Calculated properties

tetragonal PdRh2La2 (100) in P4/mbm, slab thickness = 11.0 Å
functional: HISS
density of states within about 0.2 eV of the Fermi level: 0.349 states/eV per atom

Sn4AuCo, film, in (10-10) orientation,, approximately 8 Å thick, {211} in cubic notation, with bismuth replacing the outermost tin
functional: BEEF-vdW
remark: doubtful: a label or description may not fit the structure that was computed
work function: 4.38 eV

monoclinic Pb2Ge8Se3STe6 in Cm
functional: DFT (PBEsol)
hole mass (harmonic mean over directions): 0.092 m_e
energy of mixing from PbGe4S2Te3 and PbGe4Se2Te3 in the Cm structure: 1.305 meV/atom

monoclinic In5BAs6 in Pm
functional: r2SCAN meta-GGA
lattice constant a: 7.246 Å
lattice constant b: 4.169 Å
lattice constant c: 10.23 Å
density: 5.558 g/cm³
mean distance to the nearest neighbour: 2.453 Å
β of the conventional cell: 90.56 °

trigonal IrGe4 in P3121, Sb_{Ir} center, 1 in every 6 substituted
functional: DFT (PBEsol)
substitution energy: 3.24 eV

orthorhombic Cd2OS in Pnma
functional: GAM
calculated widest gap near the Fermi level: 0.540 eV
calculated gap between filled and empty levels: 0.540 eV

La5Pt2 in C2/c, (001) surface, 3.6 Å film
functional: DFT (PBEsol)
surface energy: 1.01 J/m2

tetragonal CuAgBaSb2 in P4/nmm, v_{Sb}⁰ center (4-fold site), 30-atom host supercell
functional: DFT-LDA
density of states within about 0.4 eV of the Fermi level: 0.333 states/eV per atom

Ni2Co5, film, in (001) orientation,, approximately 11 Å thick, {210} in cubic notation, with copper replacing the outermost cobalt
functional: HSE06 hybrid DFT
remark: doubtful: the run may have ended in a false, metastable or unconverged electronic or spin state
work function: 4.49 eV

2H-barium nickel trioxide, Sr_{Ba} center, 1 in every 6 substituted
functional: AK13
calculated widest gap near the Fermi level: 1.709 eV
calculated gap between filled and empty levels: 1.709 eV

MgPt7 in Fm-3m
functional: r2SCAN meta-GGA
lattice constant a: 7.868 Å
expt.: a = 7.824 Å (cubic)

tetragonal Ir6Ti2B in P4/mmm, v_{Ir}⁰ center (13-fold site), 36-atom supercell, elemental reference states
functional: GAM
remark: doubtful: it includes the strain energy of another functional's geometry
formation energy: 2.42 eV

orthorhombic Ti5Ge (100) in Cmmm, slab thickness = 3.9 Å
functional: HISS
work function: 3.75 eV

distrontium divanadate, film, in (110) orientation,, ca. 12 Å thick, in the ordered crystal's own setting, outermost O sites occupied by S
functional: HSE06 hybrid DFT
calculated smallest direct gap: 3.595 eV

Cd5S3Te2 in Cm
functional: r2SCAN meta-GGA
calculated widest gap near the Fermi level: 0.919 eV
calculated gap between filled and empty levels: 0.919 eV
expt.: CdS0.6Te0.4 (alloy): optical gap 1.54 eV (film, direct allowed transition, Tauc plot)

monoclinic ZnHg2STe2 in Cm, Se_{Te} center (site 2 of 4), 1 in every 12 substituted
functional: r2SCAN meta-GGA
calculated gap between filled and empty levels: 0.000 eV

rhombohedral In4ZnMgO8 in R3m
functional: B3LYP
calculated widest gap near the Fermi level: 3.019 eV
calculated gap between filled and empty levels: 3.019 eV

monoclinic Ir2K2TeSe3 in Cm
functional: r2SCAN meta-GGA
calculated band gap: 1.18 eV

trigonal Sn2Zn2CaBa in P-3m1, v_{Ba}⁰ center, 24-atom host supercell
functional: r2SCAN meta-GGA
remark: doubtful
density of states within about 0.4 eV of the Fermi level: 0.385 states/eV per atom

tetragonal Ga4Rh5Ti (110) in P4/mmm, slab thickness = 8.3 Å
functional: r2SCAN meta-GGA
density of states within about 0.2 eV of the Fermi level: 0.454 states/eV per atom

Ti4C2O in C2/m, (001) surface, 13.9 Å film
functional: r2SCAN meta-GGA
mean distance to the nearest neighbour: 2.077 Å
distance between the film's outermost nuclei: 11.97 Å
shortest distance between two atoms: 2.046 Å

orthorhombic MoSTe in Pmmn, nanosheet, 2 monolayers
functional: DFT-LDA
electron affinity: 4.29 eV

rhombohedral MnTi4Se8 in R-3m, P_{Se} center (3-fold site), 1 in every 16 substituted
functional: v2-sregTM
density of states within about 0.4 eV of the Fermi level: 0.459 states/eV per atom
spin polarisation near the Fermi level: -4.74 %
net spin moment of the cell: 8.629 μB
largest spin moment on one atom: 4.078 μB

tetragonal ordered Sr0.5Ca0.5Bi3 in P4/mmm, La_{Sr} center, 1 in every 4 substituted
functional: EV93
remark: doubtful
density of states within about 0.4 eV of the Fermi level: 0.559 states/eV per atom

AlInS2 in Pmn21
functional: DFT (PBEsol)
bulk modulus: 31 GPa

tetragonal SnIr2U2 in P4/mbm
functional: PBEsol+SOC
remark: doubtful
magnetic moment: 0.25 μB/atom

monoclinic Sn2Au2PdSb2 in C2/m
functional: DFT (PBEsol)
lowest optical phonon at the zone centre (negative if imaginary): 37.03 cm⁻¹

trigonal erbium oxyselenide in P-3m1
functional: PBEsol+SOC
density of states within about 0.2 eV of the Fermi level: 1.760 states/eV per atom
largest spin moment on one atom: 2.654 μB
largest orbital moment on one atom, in size: 4.193 μB

tetragonal Cu3AgPd2 (101) in P4/mmm, slab thickness = 11.4 Å
functional: PET-OMat-S (machine-learned potential)
surface energy: 1.47 J/m2

orthorhombic Sc5As2Se2 in Cmce, Lu_{Sc} center (next to 4 As and 2 Se), 1 in every 20 substituted
functional: HISS
density of states within about 0.4 eV of the Fermi level: 0.549 states/eV per atom

L12 CuAu3, Mn_{Cu} center, doped with 12.5% manganese
functional: r2SCAN+rVV10
density of states within about 0.4 eV of the Fermi level: 0.300 states/eV per atom
spin polarisation near the Fermi level: -4.55 %
net spin moment of the cell: 4.794 μB
largest spin moment on one atom: 4.436 μB

rhombohedral GaCuSr2 in R3m
functional: r2SCAN+D3(BJ)-ATM
density of states within about 0.4 eV of the Fermi level: 0.749 states/eV per atom